Simulation summary

## alpha-quartz SiO2, Os replacing Si, total magnetic moment 3 μB for q = -1 and 2 μB for q = -2, metastable configuration at q = -2
HSE06 + one-dimensional multiphonon theory results
remark: the repulsion is overstated; depends on where the coupling is taken; such values missed their lab check badly, and real capture can be far faster
direct nonradiative multiphonon electron capture cross section at T = 300 K, initial charge state -1: 1.8e-21 cm²
direct nonradiative multiphonon electron capture cross section at T = 150 K, initial charge state -1: 2.5e-23 cm²
direct nonradiative multiphonon electron capture cross section at T = 450 K, initial charge state -1: 1.4e-20 cm²
nonradiative electron capture coefficient at 300 K, direct multiphonon emission, for a center initially in charge state -1: 3e-14 cm³/s
apparent activation energy for thermally activated electron capture, from σ_n(T) near 300 K, capture at charge -1: 0.14 eV

## gas-phase dissociative electron attachment e⁻ + ZrCp(NMe2)2 → ZrCp(NMe2) + NMe2⁻
r2SCAN-D4//ωB97X-D3(BJ) results
remark: not checked against measurements
thermochemical threshold at 0 K: 3.20 eV

## isolated Ni⁰–Ag⁰ atom pair, lowest-energy electronic solution found, classical scattering integral over the repulsive part of the pair potential, energy as E_CM
scalar-relativistic CCSD(T) results
remark: not checked against measurements; less sure, as one determinant describes the pair poorly
elastic momentum-transfer cross section Q_m at 100 eV: 4.17 Å²

## 27.6 O atoms per nm² between two CsCl-type NiAl(110) crystals, stack order bottom → top, close-packed rows ∥
r2SCAN + Landauer transport results
remark: this method missed its lab check on sharp joins of pure metals; an idealized interface; tunneling, so only an order of magnitude; it has moments that may be an artifact; a lower structure may exist
spin-up areal resistance: 297 fΩ m²
RA_↓: 391 fΩ m²

## bare, unpassivated NiSi(010) (space group No. 62, Pnma setting, b shortest), surface Si atom (bonded to 4 Ni and Si, and to O of the adsorbate; 0.1 Å below the adsorbate-free surface's top heavy atom; one of 2 alike) beside intact adsorbed acetylacetone (enol), surface coverage 0.89 nm⁻²
RPBE ΔSCF on r2SCAN+rVV10 geometries results
remark: its lab check passed, but had no case like this; the thin slab distorts; the surface is metastable, as it has a lower form
Si 2p3/2 XPS peak position on a Fermi-referenced binding-energy scale calibrated with one measured line: 100.07 eV
Si 2p3/2 core-level shift with respect to the substrate line: 0.39 eV

## a-InGaZnO (In:Ga:Zn = 3:1:2), In atom (bonded to 5 O; 2.97 Å from the defect) at interstitial H (charge -1; as H on metal; nearest metals In at 1.7 Å, Ga at 2.9 Å, In at 3.0 Å, In at 3.4 Å and In at 3.4 Å)
DFT (r2SCAN) results
remark: such values missed their lab check, which had only other elements; a learned potential made the glass; usually not the lowest form at this charge
¹¹⁵In quadrupolar coupling constant C_Q: -211 MHz
EFG tensor asymmetry: 0.48

## reaction Mo(acac)3* + O* → Mo(acac)2* + CH3C(O)2CHC(CH3)O* on Mo(110), acac: acetylacetonate
harmonic transition-state theory on r2SCAN+rVV10//rev-vdW-DF2 results
remark: the same calculation in rev-vdW-DF2 missed its lab check on barriers; a much lower path may exist; only an estimate, as no saddle converged
log₁₀(k_1/s⁻¹), forward step, per site with θ = 1 for each adsorbed reactant, T = 200 °C: -11.1
log₁₀(k_1/s⁻¹), forward step, per site with θ = 1 for each adsorbed reactant, T = 300 °C: -6.8
log₁₀(k_1/s⁻¹), forward step, per site with θ = 1 for each adsorbed reactant, T = 400 °C: -3.8
300 °C reverse rate constant per site at unit coverages, log10(k/s⁻¹): -4.1

## wurtzite GaN (P63mc), interstitial O, net spin 1 μB at charge -1 and 0 μB at charge -2, in a metastable form at charge -2
HISS results
remark: one charge is never the lowest (negative U); such barriers missed their lab check, and real ones can be far lower
classical barrier to electron trapping by the defect in charge state -1, from configuration-coordinate curves: 0.03 eV
Marcus barrier height for electron trapping at the defect with charge -1: 0.02 eV
classical hole trapping barrier from configuration-coordinate potential energy curves, defect charge -2 before capture: 1.28 eV
Marcus barrier height for hole trapping at the defect with charge -2: 0.40 eV

## MoCl5(ads) on a-Al2O3, OH site density 7.2 /nm², non-dissociative adsorption, θ = 0.90 nm⁻²
r2SCAN+rVV10 results
remark: one small patch, and a learned potential made the glass; the surface is metastable, as it has a lower form
E_def(surface): 0.39 eV
energy cost of distorting the adsorbate from its free geometry to its adsorbed geometry: 0.54 eV
interaction energy of adsorbate and substrate frozen in their adsorbed geometries: -2.89 eV
change in nonlocal dispersion energy on adsorption: -0.49 eV
ΔZPE_ads: 0.02 eV
maximum adsorbate vibrational wavenumber (harmonic approximation): 419 1/cm

## aniline adsorbed on Si(100)-(2×1), with one NH2 and one H on each dimer, and every NH2 on the same side of the row, non-dissociative adsorption, θ = 0.85 nm⁻²
r2SCAN+rVV10 results
sum of the net atomic Bader charges over the adsorbate: 0.00 e
change in vacuum level on adsorption: 0.13 eV

## tetragonal (P42/nmc) Hf0.5Zr0.5O2 with Gd on 3.12% of the cation sites and F on 1.56% of the anion sites, stress-free, one quasi-random Zr16Hf15GdO63F cell
r2SCAN+rVV10 results
effective coordination number of oxygen: 3.3
mean interatomic distance from O to its bonded neighbors: 2.149 Å
effective coordination number of fluorine: 3.3
mean interatomic distance from F to its bonded neighbors: 2.266 Å

## SiH2N(C(CH3)(NCH3))(CH3) adsorbed on Sc/Si-terminated ScSi(010) (axes c < a < b)
rev-vdW-DF2 results
remark: this method missed its lab check; the program warned about an electronic state
formation energy relative to CH4(g), NH3(g), SiH4(g) and H2(g): 2.12 eV

## α-SnO (P4/nmm), B on O's site
r2SCAN+rVV10 results
remark: this charge state isn't settled
shortest B–O bond length, q = +2: 1.32 Å
magnitude of the B displacement from its lattice site for defect charge +2: 0.70 Å
shortest B–Sn bond length, q = -1: 2.21 Å
magnitude of the B displacement from its lattice site for defect charge -1: 0.09 Å

## O interstitial in an Mo(110)/amorphous Al2O3/Mo(110) stack, at interface 2, 1.3 Å away from the last atomic plane of the electrode, 8.9×10¹³ cm⁻²
hybrid DFT (HSE06) results
remark: one site in one model; not checked against measurements
formation energy with the electron reservoir at the electrode Fermi level and O2 molecules as the atomic reservoir: -3.72 eV

## cubic SrTiO3, Ru replacing Sr
DD-RSH-CAM results
zero-phonon energy for hole capture at a centre of charge +1: 2.19 eV
relaxation energy E_rel (hole capture, initial charge +1): 0.99 eV
average vibrational quantum for hole capture by a center of charge +1: 67 meV
lower bound on the Huang–Rhys factor S for hole capture in charge state +1: 14.9
classical energy barrier for hole capture by multiphonon emission at charge +1: 0.36 eV
luminescence band maximum for radiative capture of a hole by the defect with charge +1: 1.19 eV

## clean (110) surface of tungsten, reaction Hf(NMe2)4 → C8H23HfN4* + H* (by C-H scission; Hf(NMe2)4 = tetrakis(dimethylamido)hafnium) at a full inhibitor layer of 1,2,4-triazole (bound by triazole → C2H3N3*; 2.7 per nm²), less one molecule per cell,, simulation cell cross-section 1.48 nm²
r2SCAN+rVV10 results
remark: not checked against measurements
ΔE‡ relative to the separated reactants: -1.27 eV
transition-state energy relative to the adsorbed state: 0.79 eV
E_TS(inhibited) − E_TS(uninhibited), each at its best site: 2.35 eV
reaction energy before product desorption, relative to the separated reactants: -2.76 eV

## wurtzite AlN co-doped with Li (12.5% of cation sites) and Hf (25% of cation sites), zero pressure, one Al30Hf12Li6N48 SQS
DFT (PBEsol) results
remark: not checked against measurements
lattice constant a: 3.306 Å
c-axis lattice parameter: 4.840 Å

## wurtzite AlN with B on 25% of the cation sites, with the dopants filling adjacent basal planes in turn, stress-free, Al36B12N48 cell, uniform polarization reversal through the layered hexagonal structure
DFT (LDA) results
ferroelectric polarization P_s along c, half of the total reversal 2P_s: 149.5 μC/cm2

## wurtzite AlN (P63mc), C on Al's site, charge +1, C3v symmetry
PBEsol at r2SCAN's lattice results
⟨d(C–N)⟩ over 4 N neighbors of the defect C: 1.565 Å

## PtCl2(CO) + CO dissociation channel of the isolated PtCl2(CO)2 molecule
r2SCAN-D4//ωB97X-D3(BJ) results
remark: not checked against measurements
bond strength (BDE, 0 K): 1.99 eV

## NH2N/Ru(10-15) adsorption system
RPBE//rev-vdW-DF2 results
remark: the same calculation in rev-vdW-DF2 missed its lab check
formation energy referenced to gas-phase NH3 and H2: 1.50 eV

## gas-phase reaction Sb(CF3)3 → Sb(CF3)2 + CF3
a collision-limit estimate on CCSD(T)//PBE0-D3(BJ) results
remark: not checked against measurements
maximum possible log10 k∞ at 200 °C, k∞ in s⁻¹: -5.3
maximum possible log10 k∞ at 300 °C, k∞ in s⁻¹: -0.9
maximum possible log10 k∞ at 400 °C, k∞ in s⁻¹: 2.1

## hydroxylated monoclinic HfO2(-111), with 2.3 terminal OH and 2.3 bridging OH per nm², surface O atom (bonded to 3 Hf, and to Si of the adsorbate; 1.0 Å below the adsorbate-free surface's top heavy atom) beside intact adsorbed Si2Cl6, coverage 0.76 per nm²
r2SCAN on r2SCAN+rVV10 geometries results
remark: partly dissociated, with a bond stretched by over 18%; at best metastable, as a reacted form is lower
Bader charge on O in the ground state: -1.49 e
Bader charge on core-ionised O, counting the hole's positive charge: -0.90 e

## a-InGaZnO (In:Ga:Zn = 1:3:2), O atom (bonded to 1 In and 2 Ga; 3.66 Å from the defect) at interstitial H (charge +1; as a hydroxyl; nearest metals Zn at 2.4 Å, Zn at 2.5 Å, Ga at 2.6 Å, Zn at 2.7 Å and In at 2.7 Å)
HSE06 on r2SCAN geometries results
remark: such values missed their lab check; a learned potential made the glass
¹⁷O quadrupolar coupling constant C_Q: 4.72 MHz